First-principles data

| Compound | System | Method | Remark | Result |
|---|---|---|---|---|
| hydroxylated α-Al2O3(0001) (15.3 bridging OH nm⁻²) | reaction O-H* + SiMeCl3 → O-SiMeCl2* + HCl (first ligand exchange), A_cell = 1.37 nm² | transition-state theory on r²SCAN+rVV10 | this method missed its lab check on barriers | log10 surface reaction rate constant (s⁻¹, from the adsorbed state, 300 °C) 3.0; log10 surface reaction rate constant (s⁻¹, from the adsorbed state, 400 °C) 4.4 |
| ZrCpCl3 adsorbed on Al-terminated D023-ZrAl3(110) | - | RPBE//rev-vdW-DF2 | the same calculation in rev-vdW-DF2 missed its lab check | chemisorption or physisorption energy (negative if bound) -0.15 eV; reaction energy to form it from solid zirconium and gaseous CH4, HCl and H2 1.06 eV |
| clean C54 TiSi2(001) surface | Ta atom (bonded to 4 N, and to 2 Si of the surface) of intact adsorbed Ta(NtBu)(NEt2)3, at a coverage of 0.64/nm² | PBEsol ΔSCF on r²SCAN+rVV10 geometries | its lab check passed, but had no case like this; the thin slab distorts; the surface is metastable, as it has a lower form; partly dissociated, with a bond stretched by over 18%; its calibration, in a metal, may not carry over; at best metastable, as a reacted form is lower; a bond of the surface opens; less sure for a transition metal in a compound | Ta 4f7/2 binding energy (referenced to the Fermi level, calibrated to one measured line) 23.63 eV |
| α-cristobalite SiO2(101) with 4.9 single silanols per nm² | band of the bend of OH bonded to Hf (mixed with the torsion of OH bonded to Si; the higher in wavenumber of 2 such; one mode per cell) at the reacting site after the step O-Hf(C5H5)(OH)2* + H2O → O-Hf(OH)3* + CpH (earlier: HfCp(NMe2)3 binds at O-H and loses NMe2 as HNMe2, then H2O replaces the grafted group's NMe2 with OH, releasing HNMe2 (twice)), 1.6 nm² cell | DFT-PBEsol | such values missed their lab check in r2SCAN+rVV10; the product may have lower forms; less sure, as it couples to atoms that were held | harmonic frequency 648 cm⁻¹ |